With optPBE-vdW, we obtain for C₄N₅S₃ [P-1] a theoretical band gap of 0.00 eV.